DFT results

At the PBEsol level, a (100) slab of lanthanum palladium antimonide LaPd2Sb2 (space group P4/nmm) (7.0 Å slab) shows a density of electronic states g(E) within roughly 0.2 eV on either side of the Fermi level of 0.522 states/eV per atom.
According to PBEsol, a (010) slab of Ru-Al compound Ru3Al (space group Immm) (4.3 Å slab) has a density of electronic states g(E) within roughly 0.2 eV on either side of the Fermi level of 1.106 states/eV per atom.
At the PBEsol level, TiHfCN (space group P4/mmm) shows a density of electronic states g(E) within roughly 0.2 eV on either side of the Fermi level of 0.287 states/eV per atom and a ⟨v_F⟩ of 6.832 10⁵ m/s.
According to PBE, GaAlNAs (space group P3m1) has a density of electronic states g(E) within roughly 0.2 eV on either side of the Fermi level of 0.100 states/eV per atom.